compound & space group & functional & lowest optical phonon at the zone centre (negative if imaginary) [cm⁻¹] & mean electronic relative permittivity & long-wavelength refractive index (mean over directions) & birefringence (extraordinary less ordinary index) & measured \\
\hline
ordered Zr₀.₅Ti₀.₅O₂ & P4̄2₁m & PBEsol & 75.44 & 6.378 & 2.526 & 0.147 & Zr0.5Ti0.5O2 (Pbcn): refractive index 2.2 (film, at 500 nm) \\